DFT results

* FePt2Mn (space group Pmmm): PBEsol (remark: not the ground state) electronic density of states near the Fermi level (within about 0.2 eV) 1.013 states/eV per atom, mean magnitude of the group velocity on the Fermi surface 3.240 10⁵ m/s, spin polarization around the Fermi energy -13.61 %, largest on-site spin moment 3.418 μ_B
* PbGdV2O5 (space group P4/mmm): PBEsol (remark: doubtful) electronic density of states near the Fermi level (within about 0.2 eV) 0.567 states/eV per atom, spin polarization around the Fermi energy -49.41 %, largest on-site spin moment 6.691 μ_B